DFT results

SrCu2O3 (Cmmm), -2% (001) biaxial strain / DFT-PBE / d_max from Cu to its first coordination shell: 1.951 Å
Cu3Se2 (Cmm2) / DFT-r2SCAN / d_max from Cu to its first coordination shell: 2.641 Å
ScCu3In2O6 (C2/m), -1.2% (001) biaxial strain / DFT-PBEsol / d_max from Cu to its first coordination shell: 1.829 Å / strain perpendicular to the (001) plane: 0.774 %
Sr2CuO3 (Immm), uniaxial strain ε = -0.75% along [010] / DFT-r2SCAN / d_max from Cu to its first coordination shell: 1.955 Å / average strain perpendicular to the loading direction: 0.198 %
Ag2CuSn (Pmm2), -2% (001) biaxial strain / DFT-PBE / d_max from Cu to its first coordination shell: 3.043 Å / strain perpendicular to the (001) plane: 2.688 %
Pt3Cu (Pmmm), at 5 GPa / DFT-PBE / d_max from Cu to its first coordination shell: 2.748 Å / change in cell volume: -2.141 %
ordered CuIn0.5Ga0.5O2 (Pnnm), +1% (100) biaxial strain / DFT-PBE / d_max from Cu to its first coordination shell: 1.879 Å / strain perpendicular to the (100) plane: -0.854 %
CuCo2O2S2 (Imma), uniaxial strain ε = -0.5% along [001] / DFT-PBEsol / d_max from Cu to its first coordination shell: 2.232 Å / average strain perpendicular to the loading direction: 0.203 %
Cu3PS4 (Pm), -1.6% (001) biaxial strain / DFT-r2SCAN / d_max from Cu to its first coordination shell: 2.356 Å / strain perpendicular to the (001) plane: 1.505 %
CoNiCu2 (Pmm2), -1% uniaxial strain along [100] / DFT-PBE / d_max from Cu to its first coordination shell: 2.636 Å
Ag5CuSn2 (Pmm2), uniaxial strain ε = -1.5% along [100] / DFT-r2SCAN / d_max from Cu to its first coordination shell: 3.032 Å / average strain perpendicular to the loading direction: 0.616 %
MnCu3 (Cmmm), uniaxial strain ε = +1.5% along [010] / DFT-PBEsol (remark: not the ground state) / d_max from Cu to its first coordination shell: 2.571 Å / average strain perpendicular to the loading direction: -0.599 %
CoCuZn4Hg4 (Cmm2), uniaxial strain ε = -3.6% along [100] / DFT-PBE / d_max from Cu to its first coordination shell: 2.789 Å / average strain perpendicular to the loading direction: 1.276 %
Cu2CdSnO4 (C2/m), +0.75% (001) biaxial strain / DFT-PBE / d_max from Cu to its first coordination shell: 1.883 Å / strain perpendicular to the (001) plane: -0.783 %
Co4Ni3Cu (Pmmm) / DFT (LDA) / d_max from Cu to its first coordination shell: 2.456 Å
CoCu3 (Pmmm), +2% biaxial strain in the (001) plane / DFT-PBEsol / d_max from Cu to its first coordination shell: 2.552 Å / strain perpendicular to the (001) plane: -1.425 %